Calculated properties

r²SCAN run on H_O (one H on an O site) in amorphous In-Sn-Zn oxide with In:Sn:Zn = 1:1:1, per-site values, averaged (remark: a learned potential made the glass; not checked against measurements) finished: ΔE_r per H, empty vacancy (charge 0) + H2(g) → filled vacancy (charge +1), Fermi level at the conduction-band minimum, negative = exothermic = -0.61 eV, ΔE_r per H, empty vacancy (charge +2) + H2(g) → filled vacancy (charge +1), Fermi level at the conduction-band minimum, negative = exothermic = -0.08 eV